Task: estimate the r²SCAN+U result for Fe₂LiF₆ [C2].
Answer: computed minimum direct band gap 2.66 eV

Q: What does HSE06 give for SbPoCl [P6₃mc]?
A: The computed minimum direct band gap is 0.78 eV.

Q: What does HSE06 give for BrCl [Pbam]?
A: The computed minimum direct band gap is 2.79 eV.

Task: estimate the r²SCANh result for ThLiNSe [R3̄m].
Answer: computed minimum direct band gap 2.74 eV, computed SOC-corrected band gap 2.45 eV, calculated density 7.23 g cm⁻³ and ΔE vs. competing phases 9 meV atom⁻¹

Q: What does HSE06+D3 give for IOF₃ [P2₁2₁2₁]?
A: The computed minimum direct band gap is 5.04 eV, the calculated density is 4.18 g cm⁻³ and the ΔE vs. competing phases is 4 meV atom⁻¹.

Task: estimate the HSE06 result for LiHgReO4 [F-43m].
Answer: computed minimum direct band gap 3.49 eV

Task: estimate the HSEsol result for ordered LiIn₀.₅Ga₀.₅Te₂ [Pm].
Answer: computed minimum direct band gap 1.58 eV, calculated density 4.83 g cm⁻³ and ΔE vs. competing phases 15 meV atom⁻¹

Task: estimate the HSE06 result for ThGe₂O₆ [C2/m].
Answer: computed minimum direct band gap 5.74 eV, calculated density 7.10 g cm⁻³ and ΔE vs. competing phases 62 meV atom⁻¹